Computed values

Calculations on an O atom (bonded to 1 In, 1 Ga and 2 Zn; to 1 In and 3 Zn without the defect; 3.42 Å from the defect) at interstitial H (charge -1; as a hydroxyl; nearest metals Zn at 2.5 Å, Zn at 2.6 Å, Ga at 2.7 Å, Zn at 2.8 Å and Ga at 3.2 Å) in amorphous InGaZnO$_4$ cooled from the melt at 3 K/ps with HSE06 on r2SCAN geometries (remark: such values missed their lab check; a learned potential made the glass; metals trap two of the electrons, and in HSE06 such forms are almost never as stable as charge +1; includes a lasting rearrangement of the glass) yield a ¹⁷O QCC (C_Q) of -2.22 MHz.

With LAK on r2SCAN geometries, we obtain for an O atom (bonded to 2 In and 1 Ga; 3.27 Å from the defect) at an O vacancy (charge 0; the missing O was bonded to 3 In and 1 Ga; nearest metals In at 1.7 Å, Ga at 1.7 Å, In at 2.6 Å, In at 2.8 Å and In at 3.5 Å) in amorphous In-Ga-Zn oxide (In:Ga:Zn = 3:1:1) (remark: such values missed their lab check; a learned potential made the glass) a ¹⁷O QCC (C_Q) of 5.30 MHz.